* a free-standing (110) film of 8 cation layers cut from polar orthorhombic (Pca21) HfO2, polar axis c, at -3% biaxial strain, bare: r2SCAN on r2SCAN+rVV10 geometries (remark: not checked against measurements; it may have no barrier to the lower form; only metastable) specific surface energy (mean of both faces, relative to the equally strained crystal) 2.00 J/m², energy above the unstrained bulk P21/c phase 705.4 meV per cation, size of the vacuum-level shift from one face to the other 0.01 eV
* amorphous In2O3, O atom (of a hydroxyl; neighbours In at 2.23 Å (which has 6 O), In at 2.32 Å (6 O), In at 2.33 Å (6 O); H at 0.970 Å; 0.97 Å from the defect) at interstitial H (charge +1; as a hydroxyl; nearest metals In at 2.5 Å, In at 2.6 Å, In at 2.7 Å, In at 2.8 Å and In at 3.0 Å), convolved with a 1 eV broadening function, energies calibrated on the observed peak of ZnO: r2SCAN with half a core hole (remark: such values missed their lab check; a learned potential made the glass) O K-edge absorption threshold (taken at a cross-section of 0.25 Mb) 533.56 eV, centre of gravity of the oxygen K-edge X-ray absorption spectrum over 528–548 eV 539.62 eV, position of the 1st of 3 absorption peaks at the O K edge 536.1 eV, position of the 2nd of 3 oxygen K-edge absorption peaks 540.4 eV, position of the 3rd of 3 oxygen K-edge X-ray absorption peaks 544.7 eV
* gas-phase dissociative electron attachment e⁻ + Si(vinyl)4 → Si(vinyl)3 + C2H3⁻: ωB97M-V//ωB97X-D3(BJ) (remark: not checked against measurements) minimum energy thermochemically required for the reaction at 0 K 3.46 eV
* Cd-doped polar orthorhombic ZrO2 (Pca2₁) with Cd on 9.38% of cation sites and charge-compensating vacancies on 4.69% of O sites, zero pressure, one Zr29Cd3O61 SQS: PBEsol (remark: not checked against measurements; the polar phase is strongly distorted) mean high-frequency relative permittivity 5.40
* single Fe atom on freestanding monolayer h-BN with one N vacancy, adatom arriving from the upper side, at its relaxed position: r2SCAN+rVV10 (remark: this method missed its lab check) atom height above the monolayer mid-plane 1.39 Å
* Si0.5Ge0.5(100)-2×1 capped with one H per dimer atom, etch step (*Ge)2(*SiH)GeF + HF(g) → (*Ge)2GeF2 + *SiH2 (HF breaking the Ge-Si dimer bond), 1.22 nm^2 surface supercell: HSE06-D3(BJ)//r2SCAN+rVV10 (remark: r2SCAN+rVV10 missed its lab check on barriers; one random arrangement of the alloy) barrier height measured from the adsorbed state 1.59 eV, ETS relative to the separated reactants 1.18 eV, reverse reaction barrier 1.80 eV
* wurtzite AlN alloyed with Sr and Hf at 4.17% and 4.17% of the cation sites, respectively, fully relaxed, single Al44Sr2Hf2N48 SQS, single domain: r2SCAN+rVV10 (remark: this method missed its lab check) piezoelectric coefficient d33 7.1 pm/V, piezoelectric coefficient d31 -2.8 pm/V, piezoelectric coefficient d15 -3.3 pm/V, substrate-clamped piezoelectric response d33,f along c 5.16 pm/V
* amorphous 2:1:2 indium-gallium-zinc oxide, Zn atom (bonded to 3 O; to 4 O without the defect; 2.40 Å from the defect) at interstitial H (charge -1; as a hydroxyl; nearest metals Zn at 2.3 Å, Zn at 2.4 Å, In at 2.5 Å, In at 2.7 Å and In at 3.3 Å): r2SCAN (remark: such values missed their lab check; a learned potential made the glass; metals trap two of the electrons, and in HSE06 such forms are almost never as stable as charge +1; includes a lasting rearrangement of the glass) C_Q(⁶⁷Zn) 55.3 MHz, electric-field-gradient (EFG) asymmetry η 0.29
* H_i in a-In-Ga-O (In:Ga = 1:1), 180-atom supercell, sample 3: HSE06 (relaxed in HSE06) (remark: a learned potential made the glass; not checked against measurements; the RPA puts such levels lower in energy) thermodynamic transition level (+1/-1) below EC (most favorable site per charge state, only hydride configurations at q = -1) -1.04 eV, Ec − E(+1/-1), lowest-energy site for each charge state -0.64 eV
* polar orthorhombic Hf0.5Zr0.5O2 with Ti substituting for 6.25% of the cations, (111) film, +2% epitaxial strain, one Hf15Zr15Ti2O64 SQS supercell: r2SCAN+rVV10 mean Ti charge state from Bader partitioning, positive for electron loss 2.36 e, mean Hf charge state from Bader partitioning, positive for electron loss 2.73 e, mean Zr charge state from Bader partitioning, positive for electron loss 2.69 e, mean O charge state from Bader partitioning, positive for electron loss -1.34 e
* a free-standing (110) film of 8 cation layers cut from polar orthorhombic (Pca21) Hf0.5Zr0.5O2, polar axis c, Hf and Zr in alternate planes, 2×1 cell, bare: r2SCAN+rVV10 (remark: not checked against measurements; the k-mesh can miss a band edge) E_vac − E_VBM averaged over both surfaces 5.84 eV, electron affinity E_vac − EC (avg. of both sides) 1.82 eV, calculated band gap Eg (counting any surface states) 4.02 eV
* H-passivated Ge(100)-2×1 with each dimer atom bonded to one H, SnCl4 adsorbed, surface cell area 1.28 nm², p = 10 Pa: transition-state theory on HSE06-D3(BJ)//r2SCAN+rVV10 (remark: not checked against measurements) base-10 logarithm of the equilibrium fractional coverage of the intact adsorbate at 250 °C, without reactions -6.8
* gaseous c-C5H10, name: cyclopentane: ωB97M-V//ωB97X-D3(BJ) C 2p weight in the hole orbital created by vertical ionization 53 %, H 1s weight in the hole orbital created by vertical ionization 46 %, root-mean-square radius of the orbital emptied on vertical ionisation 1.9 Å
* pristine W(110), reaction SiH3(nBu) → C4H11Si* + H* (by C-H scission; SiH3(nBu) = butylsilane), simulation cell cross-section 1.13 nm²: r2SCAN+rVV10 C–H separation at the saddle point for the bond that breaks 1.58 Å, minimum possible magnitude of the transition state's imaginary frequency 989 cm-1
* bare Cu(111) surface, Si atom (in Cl3Si; bonded to 3 Cl, and to Cu of the surface) of reacted SiCl4 (split into Cl3Si (on Cu) and Cl (on Cu)), at a coverage of 1.14/nm²: r2SCAN on r2SCAN+rVV10 geometries (remark: other products may be lower) Bader charge on Si in the ground state 2.01 e, QTAIM charge of Si in the presence of the core hole, including the hole's charge 1.34 e, increase in the adsorbate's Bader electron population with the core hole (an overestimate of the charge transfer) 0.95
* thermal ALD of TiAl on Al-terminated γ-TiAl(110) from Ti(N(CH3)2)2Cl2, then AlH(CH3)2, doses: 10 Pa for 2 s then 100 Pa for 10 s, with 5 s purges: a mean-field microkinetic model on rev-vdW-DF2 (worse than guessing on published processes) (remark: this model missed its lab check; growth from the precursor alone may be false; the model has no sink for the precursor's carbon, so any that stays limits growth; some by-products' volatility is assumed; saturation is unsure, as dense layers rebuild the surface; no growth of TiAl, with solid TiN favoured; that may be false, as this functional puts deposition too far uphill) net Al growth per cycle at 100 °C 0.00 atoms/nm², net Ti growth per cycle at 100 °C 0.00 atoms/nm²
* *MoHO2F + *H → *MoO2F + *H2 on Mo(110): r2SCAN+rVV10//rev-vdW-DF2 (remark: the same calculation in rev-vdW-DF2 missed its lab check; only an estimate, as no saddle converged) transition-state energy relative to the separately adsorbed reactants 1.70 eV
* bare a-InGaZnO4 surface, C atom (bonded to 3 C and Pt) of intact adsorbed Pt(MeCp)Me3, at a coverage of 0.86/nm²: PBEsol ΔSCF on r2SCAN+rVV10 geometries (remark: not checked against measurements; one small patch, and a learned potential made the glass) core-level C 1s binding-energy shift (relative to C bonded to 3 C and Pt in gaseous Pt(MeCp)Me3) 0.39 eV
* first intermediate in the cleavage of the Ga–P bond of the GaP cluster model Ga(OH)2(H2O)-PH2 by HF in aqueous solution, 1 further explicit water, etchant at 1 mol/L, a path on which the metal first binds the new group; at this point: with the bond whole and a new group other than water on the metal: B3LYP-D4/C-PCM length of the Ga–P bond to the leaving group 2.327 Å, d(Ga–F) of the new bond 1.836 Å, ∠(new ligand–central atom–leaving group) 117 deg
* gaseous BBrI2, name: bromodiiodoborane: ωB97X-D3(BJ) B Hirshfeld charge 0.04 e, Br Hirshfeld charge -0.03 e, Hirshfeld partial charge on each iodine atom -0.01 e
* corundum-type Ga2O3, Al interstitial: r2SCAN d_min(Al–O), q = +3 1.89 Å
* Si36F8O68 model of FSG (SiOF) containing 7 atom % F, reaction Si-F + HF → Si-F + HF of one molecule with one Si-F bond, at one 1.58 Å bond picked for a low transition state, with the attacked Si bonded to F at 1.58, O at 1.60, O at 1.61 and O at 1.61 Å, and the leaving F to Si at 1.58 Å, the 2nd of 2 such, with the molecule beside it, before it reacts: r2SCAN+rVV10 (remark: the glass is a bond-switching model) Si···F separation of the attacked centre and the leaving atom 1.58 Å, internuclear distance r between the attacked silicon and the fluorine of the attacking molecule 4.09 Å, F(molecule)–H(transferred) distance 0.94 Å, F···H distance (leaving atom to transferred atom) 3.58 Å
* gas-phase reaction Li(OiPr) → Li + OiPr: r2SCAN-D4//PBE0-D3(BJ) (remark: not checked against measurements) bond dissociation enthalpy, ΔH_298 356.4 kJ mol⁻¹
* clean anatase TiO2(101), C atom (in C2H6N; bonded to 3 H and N; one of 2 alike) of the adsorbed product of the step Hf(NMe2)4 → Hf(NMe2)3* + NMe2*, at a coverage of 0.86/nm²: PBEsol ΔSCF on r2SCAN+rVV10 geometries (remark: not checked against measurements; the product may have lower forms) ΔEB(C 1s) vs. C bonded to 3 H and 1 N in Hf(NMe2)4(g) -0.47 eV